Compound	Space group	System	Method	Remark	Result
Au3 cluster on Pt(111)	-	lowest in energy among the heaped or upright isomers	r²SCAN+rVV10	the program warned about an electronic state	closest Au···Au contact within the cluster 2.60 angstrom; d<sub>min</sub>(Pt_surf) 2.64 angstrom; q<sub>B</sub>(cluster) 0.01 e; μ<sub>spin</sub>(cluster), Hirshfeld 0.0 μB; adhesion energy from a single-point free-cluster reference at the supported geometry (positive if bound) 5.87 eV
single In atom on freestanding monolayer 1H-MoS<sub>2</sub> with an O_S substitutional defect in the upper face	-	at the saddle point for penetration through the sheet	r²SCAN+rVV10	-	height relative to the layer mid-plane (negative below) 0.02 angstrom; Q<sub>B</sub>(In) 0.90 e; m<sub>Hirshfeld</sub>(In) 0.05 μB; N↑ − N↓ 1 μB; shortest In–O interatomic distance 2.04 angstrom; shortest In–S interatomic distance 2.43 angstrom
a free-standing (011) film of 8 cation layers cut from polar orthorhombic (Pca21) Hf0.5Zr0.5O2	-	polar axis c, Hf and Zr in alternate planes, with 1 × (O²⁻ added on the positive face and O²⁻ taken off on the negative face) per 37 Å² cell	one-shot HSE06 on r²SCAN+rVV10 orbitals and geometries	not checked against measurements; it may have no barrier to the lower form; only metastable; the k-mesh can miss a band edge	ionization potential (IP) on the positive-polarization side 7.66 eV; IP on the negative side of the polarization 6.20 eV; electron affinity χ of the positively poled surface 2.83 eV; electron affinity (EA) on the face with negative polarisation charge 1.37 eV; theoretical E<sub>gap</sub> (counting any surface states) 4.8 eV
α-cristobalite SiO<sub>2</sub>(101) surface with 4.9 single silanol groups per nm²	-	C atom (in C8H13HfO; bonded to 3 H and O) of the adsorbed product of the step O-H* + Hf(MeCp)2Me(OMe) → O-Hf(MeCp)Me(OMe)* + MeCpH, coverage 0.61 × 10¹⁴ cm⁻²	HSE06 ΔSCF on r²SCAN+rVV10 geometries	its lab check passed, but had no case like this; the product may have lower forms	carbon 1s ionisation energy referred to the adsorbate-free surface's vacuum level after calibration against a single measured line 291.93 eV
F<sub>2</sub> adsorbed on 4H-SiC(0001) with monolayer OH termination of the top Si atoms	-	non-dissociative adsorption, θ = 1.02 nm⁻²	ωB97M-V//r²SCAN+rVV10	not checked against measurements; an idealized termination; at best metastable, as a reacted form is lower in r2SCAN+rVV10	binding energy to the surface (negative if bound) -0.06 eV
amorphous Ga-Zn oxide (Ga:Zn = 2:1)	-	Ga atom (neighbours O at 1.85, 1.88, 1.91 and 1.97 Å; nearest metal Ga at 3.08 Å; 3.93 Å from the defect) at an O vacancy (charge +1; the missing O was bonded to 3 Ga; nearest metals Ga at 1.6 Å, Ga at 1.8 Å, Ga at 1.9 Å, Ga at 3.3 Å and Zn at 3.5 Å)	LAK on r²SCAN geometries	a learned potential made the glass; it may ionize in a larger cell; this form is never the stable one in HSE06	spin-up minus spin-down s-electron count in the atomic PAW sphere 0.011 electrons; spin-up minus spin-down p occupancy of the atom's PAW sphere 0.006 electrons; n<sub>d</sub>↑ − n<sub>d</sub>↓ in the atom's PAW sphere 0.000 electrons
F-doped amorphous In-Ga-O (one F_O, In:Ga = 1:5)	-	charge -1, as a fluoride ion, with two electrons trapped near it, with F bonded to Ga at 1.91 Å, Ga at 1.92 Å, Ga at 2.33 Å	r2SCAN	a learned potential made the glass	highest harmonic vibrational frequency of the defect atoms (host fixed) 493 cm⁻¹; Bader effective charge of that F -0.79 e
the gas-phase dissociative ionization e⁻ + NClBr → NBr⁺ + Cl + 2 e⁻	-	-	B2GP-PLYP-D3(BJ)//ωB97X-D3(BJ)	not checked against measurements; spin-contaminated	0 K thermochemical limit for the reaction 12.59 eV
Mo	#229	F interstitial at the (112) coherent twin boundary	PBEsol on r²SCAN geometries	not checked against measurements; may not be converged with the cell's size	defect–fault interaction energy at the energetically preferred fault site, negative if attractive -1.259 eV
CoCp(CO)2 adsorbed on a free monolayer of MoS2	-	coverage 0.72 per nm², intact	r²SCAN+rVV10	-	minimum non-bonding separation of adsorbate Co from surface S 3.88 angstrom; largest Co-C bond length change upon adsorption 0.043 angstrom; maximum change in C–C bond length upon adsorption 0.024 angstrom
NiSi<sub>2</sub>	#225	free-standing wire, 0.47 nm across and running along [110],, 5-atom Ni<sub>2</sub>Si<sub>3</sub> repeat unit	PBEsol on rescaled r²SCAN geometries	this method missed its lab check on elements' work functions	electron work function 4.59 eV
Sc-doped orthorhombic Pbcn Hf<sub>0.5</sub>Zr<sub>0.5</sub>O<sub>2</sub> with 6.25% of cation sites doped and charge-compensating O vacancies on 1.56% of O sites	-	in-plane lattice fixed to the polar phase's (001) plane at -3% biaxial strain, most stable orientation of this phase, one Hf<sub>15</sub>Zr<sub>15</sub>Sc<sub>2</sub>O<sub>63</sub> special quasirandom structure	r2SCAN	not checked against measurements	relative energy with respect to the ferroelectric Pca2_1 film 4.3 meV per formula unit
clean (111) surface of rhodium	-	Cl atom (bonded to Nb) of intact adsorbed NbCl5, coverage 1.01 × 10¹⁴ cm⁻²	PBEsol ΔSCF on r²SCAN+rVV10 geometries	not checked against measurements; at best metastable, as a reacted form is lower; a charge-transfer final state, so the main line may lie higher	Cl 2p3/2 binding energy shift relative to Cl bonded to Nb in gas-phase NbCl<sub>5</sub> (2.27 Å from its heavy neighbor), with the adsorbate-free surface's work function added -3.22 eV
underdense amorphous InGaZnO<sub>4</sub> of density 5.24 g/cm³	-	Zn atom (bonded to 5 O; 3.04 Å from the defect) at interstitial H (charge +1; as a hydroxyl; nearest metals Ga at 2.4 Å, Zn at 2.5 Å, In at 2.9 Å, Zn at 2.9 Å and Zn at 3.0 Å)	r2SCAN	such values missed their lab check; a learned potential made the glass; includes a lasting rearrangement of the glass	⁶⁷Zn NMR quadrupolar coupling parameter C_Q -20.3 MHz; EFG asymmetry parameter η 0.59
Σ53 (6-41)[11-2] symmetric tilt grain boundary in diamond-cubic Si	-	-	HSE06	from thin grains and few k-points, so it can be tenths of an eV off; may depend on the cell's size	theoretical electronic band gap 1.43 eV; highest filled level measured from the bulk valence band maximum -0.04 eV; lowest unoccupied state relative to the bulk CB minimum 0.25 eV
Si-Si bond scission (Si cluster model: Si(OH)<sub>3</sub>-SiH<sub>3</sub>, etchant: 2 × HF, solvent: water)	-	microsolvated by 3 additional H2O, c(preassociated etchant) = 1 mol/L, associative path	LC-ωPBE-D3(BJ)/SMD//B3LYP-D4	this method missed its lab check; the change with temperature is unreliable	log10 of the per-bond transition state theory rate in s⁻¹ at 80 °C with 1 M preformed etchant complex -3.4